Task: estimate the DFT-PBE result for SmSCl (space group Pmmn).
Answer: average volume per atom 32 Å^3/atom

Q: What does DFT-r2SCAN give for Sm2Ta2O7Cl2 (space group C2/m)?
A: The average volume per atom is 14 Å^3/atom.

Q: What does DFT-HSE06 give for BaPbCu2O4 (space group I4mm)?
A: The E_f is -1.2 eV per atom.

Task: estimate the DFT-PBE result for Zr5Sn3Ge (space group P6_3/mcm).
Answer: E_f -0.7 eV per atom

Task: estimate the r2SCAN+rVV10 result for Tc3O8Cl2 (space group C2/m).
Answer: theoretical density 3.80 g/cm³, energy relative to the most stable decomposition products 8 meV per atom and cohesion energy 4.86 eV per atom

Q: What does DFT-r2SCAN give for Ag5Mg2F7 (space group Cmmm)?
A: The E_f is -2.1 eV per atom.

Task: estimate the DFT-r2SCAN result for MnReO4 (space group P-1).
Answer: largest local moment 3.90 μB, μ0M 0.00 T and energy gain of the FM state over the most stable alternative spin configuration -60 meV per magnetic atom

Task: estimate the DFT-HSE06 result for Tl2CdSnTe4 (space group I-42m).
Answer: theoretical band gap 1.0 eV

Task: estimate the DFT-r2SCAN result for Gd2YbTlN (space group P4/mmm).
Answer: total magnetic moment per atom 0.0 μB per atom

Q: What does r2SCAN+rVV10 give for braggite (PdPt3S4)?
A: The average volume per atom is 17 Å^3/atom.

Task: estimate the DFT-r2SCAN result for MnAlSi (space group Fdd2).
Answer: largest local moment 1.69 μB, μ0M 0.00 T and energy gain of the FM state over the most stable alternative spin configuration -247 meV per magnetic atom

Task: estimate the r2SCAN+rVV10 result for BiCdO2I (space group Amm2).
Answer: theoretical density 7.43 g/cm³, energy relative to the most stable decomposition products 10 meV per atom and cohesion energy 3.39 eV per atom